Calculated properties

| compound | space group | case | functional | remark | result | measured |
|---|---|---|---|---|---|---|
| AlGa3P4 | P3m1 | Si-for-Ga substitution (site 2 of 3), with 8.33% silicon | HSE | - | computed maximum gap around the Fermi energy 1.650 eV; computed E_LUMO − E_HOMO 0.000 eV | - |
| FeBi2ScO6 | R3 | - | r²SCAN | - | computed maximum gap around the Fermi energy 1.899 eV; computed E_LUMO − E_HOMO 1.899 eV | - |
| pyrite-type ruthenium(IV) sulfide | - | neutral Ru vacancy, calculated in a cell of 24 atoms | mBJ | - | computed maximum gap around the Fermi energy 1.241 eV; computed E_LUMO − E_HOMO 0.000 eV | undoped RuS2 (Pa-3): band gap 1.4 eV |
| bronze-phase titanium(IV) oxide | - | N-for-O substitution (site 3 of 4), with 12.5% nitrogen | HSE | doubtful | computed maximum gap around the Fermi energy 1.819 eV | TiO2 (TiO2 (B), C2/m): band gap 3.0 eV (n-type) |
| Ta2O5 | Pbam | Hf substituting for Ta, 1 in 8 | HSE | - | computed maximum gap around the Fermi energy 3.929 eV; computed E_LUMO − E_HOMO 0.000 eV | undoped Ta2O5 (phase not stated): band gap 3.9 eV |
| Al2AsSb | P1 | Si substituting for As (site 3 of 3), 1 in 6 | PBE+D3 | - | computed maximum gap around the Fermi energy 0.787 eV; computed E_LUMO − E_HOMO 0.000 eV | - |
| Sb4SeTe5 | - | neutral Te vacancy (site 1 of 3) in a sheet, 20-atom cell | GGA-PBEsol | - | computed maximum gap around the Fermi energy 0.386 eV; computed E_LUMO − E_HOMO 0.386 eV | - |
| InGa2N3 | P3m1 | P substituting for N (site 2 of 6), 1 in 18 | HSE06@PBE | - | computed maximum gap around the Fermi energy 1.311 eV; computed E_LUMO − E_HOMO 1.311 eV | - |
| Al2ScIn3N6 | P31m | Sn-for-In substitution, sublattice concentration 1/9 | r²SCAN | - | computed maximum gap around the Fermi energy 1.612 eV; computed E_LUMO − E_HOMO 0.000 eV | - |
| BiSb3S3Te3 | - | neutral S vacancy (next to 1 Bi and 2 Sb) in a sheet, calculated in a cell of 20 atoms | GGA-PBE | - | computed maximum gap around the Fermi energy 0.433 eV; computed E_LUMO − E_HOMO 0.181 eV | - |
| SrB4S7 | Pmn21 | Ba substituting for Sr, 1 in 4 | HSE | - | computed maximum gap around the Fermi energy 3.722 eV; computed E_LUMO − E_HOMO 3.722 eV | - |
| Mg2Cd3O5 | C2/m | - | HSE06@PBE | - | computed maximum gap around the Fermi energy 1.898 eV; computed E_LUMO − E_HOMO 1.898 eV | - |
| Ge2Si3C5 | P3m1 | neutral C-on-Ge antisite defect (site 1 of 2), calculated in a cell of 40 atoms | GGA-PBE | - | computed maximum gap around the Fermi energy 1.615 eV; computed E_LUMO − E_HOMO 1.615 eV | - |
| zinc-blende SiGe | F-43m | - | B3LYP | - | computed maximum gap around the Fermi energy 1.781 eV; computed E_LUMO − E_HOMO 1.781 eV | Si0.5Ge0.5 (alloy, amorphous): optical gap 1.43 eV (film, hydrogenated a-Si,Ge:H, about 50 at.% Ge, magnetron sputtered, Tauc plot) |
| rhombohedral BaTiO3 | R3m | - | PBE+U | - | computed maximum gap around the Fermi energy 2.634 eV; computed E_LUMO − E_HOMO 2.634 eV | BaTiO3 (tetragonal, P4mm): band gap 3.2 eV (approximate) |
| K2Rb2OBr2 | Imm2 | - | r2SCANh | - | computed maximum gap around the Fermi energy 1.726 eV; computed E_LUMO − E_HOMO 1.726 eV | - |